With r2SCAN, we obtain for tetragonal AgCdBaGe2 [#119] a product of resistivity and electron mean free path along the c direction of 21.17 10⁻¹⁶ Ω m². Calculations on tetragonal ZrSc2CdO [#123] (on the lattice of MgSc2ZrO) with PBEsol yield a product of resistivity and electron mean free path along the c direction of 13.22 10⁻¹⁶ Ω m². Calculations on tetragonal TaHf2CN2 [#139] with r2SCAN yield a product of resistivity and electron mean free path along the c direction of 28.03 10⁻¹⁶ Ω m². With r2SCAN, we obtain for tetragonal TiHf2C3 [#139] a product of resistivity and electron mean free path along the c direction of 26.86 10⁻¹⁶ Ω m². Calculations on hexagonal Al3Ag2Sr [#191] with r2SCAN yield a product of resistivity and electron mean free path along the c direction of 16.48 10⁻¹⁶ Ω m². Calculations on La2IrCuC [P4/mmm] with r2SCAN yield a product of resistivity and electron mean free path along the c direction of 17.04 10⁻¹⁶ Ω m². With PBEsol, we obtain for tetragonal Ag2InAu2Sb [#115] a product of resistivity and electron mean free path along the c direction of 17.32 10⁻¹⁶ Ω m². With r2SCAN, we obtain for MgZr4Cu [P4/mmm] a product of resistivity and electron mean free path along the c direction of 48.44 10⁻¹⁶ Ω m². Calculations on tetragonal Cu2Be [#139] with AM05 yield a product of resistivity and electron mean free path along the c direction of 8.734 10⁻¹⁶ Ω m². Calculations on tetragonal CuAgCd [#107] with r²SCAN+D3(BJ)-ATM yield a product of resistivity and electron mean free path along the c direction of 9.367 10⁻¹⁶ Ω m². With PBEsol, we obtain for tetragonal IrSrGe3 [#107] (on the lattice of SrNiGe3) a product of resistivity and electron mean free path along the c direction of 13.94 10⁻¹⁶ Ω m². Calculations on AlB2-type HfB2 [#191] with PBEsol yield a product of resistivity and electron mean free path along the c direction of 23.12 10⁻¹⁶ Ω m².